With DFT-r2SCAN, we obtain for Ta₄ZrS₈ [P6₃/mmc, hexagonal] a mean Bader effective charge QB of Zr of 2.08 e, a mean Bader effective charge QB of Ta of 1.62 e and a mean Bader effective charge QB of S of -1.07 e.